DFT results

At the r²SCAN level, Al2ZnMg in I4/mmm shows a states at the Fermi level per eV per atom of its element (Zn 3d) of 0.014 and a states at the Fermi level per eV per atom of its element (Al 3p) of 0.37.
At the r²SCAN level, Pd2AuAs in Cmcm shows a mean Bader basin volume (Pd) of 15.7 Å³, a mean Bader basin volume (Au) of 19.2 Å³ and a mean Bader basin volume (As) of 14.4 Å³.
According to r²SCAN, Ta2BaTl2O7 in I4/mmm has a nearest neighbours (Ta–O) of 1.85 Å, a nearest neighbours (Ba–O) of 2.83 Å and a nearest neighbours (Tl–O) of 2.88 Å.
According to r2SCAN+U, CaNi2O5 in Pmmn has a volume of 12.8 Å³ per atom.